GeAs4Se8 (F-43m); r2SCAN+rVV10; density: 5.04 g/cm³; energy above competing phases: 47 meV/atom; cohesive energy: 3.04 eV/atom
MnNi₅ (Cmmm, No. 65); DFT (r2SCAN); volume: 11.0 Å³/atom